Calculated properties

With HISS, we obtain for rhombohedral Ta2RuCoSi2 in R-3m a N(E) within ~0.4 eV of EF of 0.557 states/eV per atom.
With r2SCAN, we obtain for neutral antisite Pt on the Cr sublattice (Pt_Cr) in tetragonal Cr2FePt9 in P4/mmm (calculated in a cell of 48 atoms) a N(E) within ~0.4 eV of EF of 0.954 states/eV per atom, a spin polarization near EF of 29.01 %, a net spin magnetic moment per cell of 41.43 μB and a largest local magnetic moment (spin contribution) of 3.611 μB.
Calculations on a neutral Sr vacancy (V_Sr) in tetragonal SrAl12 in I4/mmm (calculated in a cell of 52 atoms) with MGGAC yield a N(E) within ~0.4 eV of EF of 0.367 states/eV per atom.
Calculations on a neutral Cu vacancy (12-fold site) in Cu5AlP in P4/mmm (28-atom cell) with HSE12s yield a N(E) within ~0.4 eV of EF of 0.261 states/eV per atom.
With HSE06, we obtain for A15 Ta3Au in Pm-3n a N(E) within ~0.4 eV of EF of 0.894 states/eV per atom.
Calculations on monoclinic Ca3Pt7Al2 in C2/m with r2SCAN+SOC yield a N(E) within ~0.4 eV of EF of 0.418 states/eV per atom.
Calculations on cubic YZrMo4 in F-43m with r2SCAN+D3(BJ)-ATM yield a N(E) within ~0.4 eV of EF of 0.855 states/eV per atom.
Calculations on Al substituting for Cr (site 1 of 2) in Cr4BiSe8 in R-3m (1 in 8) with PBEsol yield a N(E) within ~0.4 eV of EF of 0.451 states/eV per atom, a spin polarization near EF of 81.02 %, a net spin magnetic moment per cell of 19.14 μB and a largest local magnetic moment (spin contribution) of 2.933 μB.